Simulation summary

r2SCAN+rVV10 predicts that the NaLiCdSiSe4 (010) surface [Pc, #7] (against: water) has a semilocal ionisation energy of 5.15 eV and a semilocal electron affinity of 2.95 eV.
r2SCAN predicts that Ni2CuZn [P4/mmm] has a shear modulus of 68 GPa and a Young's modulus of 182 GPa.
DD-RSH-CAM with spin-orbit coupling predicts that Ba2SiS4 [P21/m] has a calculated excess of the least direct gap over the band gap by DD-RSH-CAM of 0.03 eV.
r2SCAN predicts that the CaRh3Si2 (001) surface [Imma, #74] has a surface energy of 1.92 J/m2.
HSE06 predicts that Bi2MgO4 [C2/m, #12] has a calculated least direct gap of 3.74 eV and a calculated band gap with spin-orbit coupling of 3.15 eV.
r2SCAN+rVV10 gives Sr3Se2Br2 [R-3m, #166] a density of 4.19 g/cm³, an energy above competing phases of 30 meV/atom and a cohesive energy of 4.40 eV/atom.
r2SCAN+D4 gives the (10-12) surface of Bi4GeTe4 [P-3m1] a work function of 4.17 eV.
r2SCAN+rVV10 predicts that ScMoCo2SiAs [Pmn21, #31] has a volume of 13.4 Å³/atom.